First-principles data

Q: What does r2SCAN give for Mn$_{3}$Co$_{4}$Si in I4/mmm?
A: The E$_{f}$ is -0.30 eV per atom.

Q: What does Boltzmann equation in r2SCAN give for Cu$_{2}$HgIn$_{2}$S$_{5}$ in Cm (remark: without scattering by electrons)?
A: The anisotropy factor κ$_{lat}$(max)/κ$_{lat}$(min) at room temperature from the BTE with the r2SCAN meta-GGA is 1.94, the smallest eigenvalue of the κ$_{L}$ tensor at room temperature (r2SCAN-BTE) is 1.15 W/m·K and the mean phonon thermal conductivity at room temperature calculated with the r2SCAN functional is 1.55 W/m·K.

Task: estimate the r2SCAN result for Sc$_{2}$V$_{3}$O$_{8}$ (11-2) in C2.
Answer: surface formation energy 0.97 J m-2

Q: What does r2SCAN give for the (321) surface of Zr2Ga in I4/mcm?
A: The surface formation energy is 1.94 J m-2.

Task: estimate the r2SCANh result for Bi$_{14}$MoO$_{24}$ in P1.
Answer: low-frequency dielectric constant 23.4

Q: What does r2SCAN give for MnCoGa in P4/mmm?
A: The magnetization M is 0.39 μB per atom.

Q: What does a photodiode's simulation (drift-diffusion, with HSE06's gap and AMSET on r2SCAN's bands) give for Bi$_{4}$O$_{7}$ in P-1 (remark: for evenly absorbed light, since the calculation absorbs none)?
A: The photodetector bandwidth is 1.00 GHz and the saturation current density J$_{sat}$ is 913.6 A/cm².

Q: What does r2SCAN give for Mo$_{3}$Ir (221) in Pm-3n?
A: The work function Φ is 4.33 eV.

Q: What does PBEsol+U, on the structure from r2SCAN+U give for Sr$_{5}$Mn$_{5}$O$_{13}$ in P4/m?
A: The electronic contribution to the dielectric constant is 7.51.

Q: What does Boltzmann equation in r2SCAN+U give for pseudobrookite Fe$_{2}$TiO$_{5}$?
A: The proportion of κ$_{lat}$ due to intermode phonon tunnelling at room temperature (Boltzmann transport, r²SCAN+U) is 7.59 % and the average frequency-normalised phonon broadening at room temperature from r2SCAN+U Boltzmann transport calculations is 3.06 %.

Q: What does r2SCAN+rVV10 give for Hf$_{3}$SnO$_{8}$ (11-1) in P1?
A: The surface formation energy is 1.60 J m-2.

Task: estimate the r2SCAN result for Zn$_{2}$SnSiP$_{4}$ in I-4.
Answer: calculated density 4.03 g/cm³ and decomposition energy ΔE$_{d}$ (compound minus competing phases) 9 meV/atom

Task: estimate the r2SCAN result for Sr$_{2}$Ge$_{3}$ in Cmcm.
Answer: rms electron velocity at the Fermi level 5.04 10⁵ m/s, plasma frequency along the a axis 3.00 eV, plasma frequency for light polarized along b 1.95 eV and intraband plasma frequency for c-axis polarisation 4.44 eV

Q: What does HSE06 give for Rb$_{2}$TeS$_{4}$ in C2/m?
A: The magnetization M is 0.00 μB per atom.

Task: estimate the AMSET without the carriers' screening of phonons (r2SCAN's bands fitted to HSE06's, with spin-orbit coupling) result for chalcopyrite CdSiAs$_{2}$ in I-42d.
Answer: Seebeck coefficient calculated with AMSET at 600 K and an electron concentration of 10¹⁹ cm⁻³ -161 uV/K, inverse electron lifetime due to polar phonons in the impurity-free crystal at 600 K 20.1 per ps and fraction of electron scattering due to polar phonons in the pure crystal at 600 K 93 %

Task: estimate the r2SCAN+rVV10 result for Tm$_{3}$Ni$_{2}$Hg$_{2}$ in Cmmm (remark: 4f moments left out).
Answer: magnetization M 0.00 μB per atom